[WC] ordered Cd₀.₂₅Zn₀.₇₅O (010) in Cm, d_slab = 8.3 Å (remark: doubtful: it includes the strain energy of another functional's geometry): γ_surf = 0.88 J m-2
[SevenNet-l3i5 (machine-learned potential)] diamond-cubic germanium (001) in Fd3̄m, 10.0 Å thick hydrogen-passivated film: surface energy referenced to the bulk and molecular H₂ = 0.703 J m-2
[PBEsol] Al1 In1 O3 in R3c, Va_{Al}⁰ center, 40-atom simulation cell: net μ_spin per cell = 2.999 μB, highest spin magnetic moment among all atomic sites = 0.303 μB
[RPBE] In3P2As in P3m1, (11-20) surface, 8.4 Å film: E_vac − E_CBM = 3.81 eV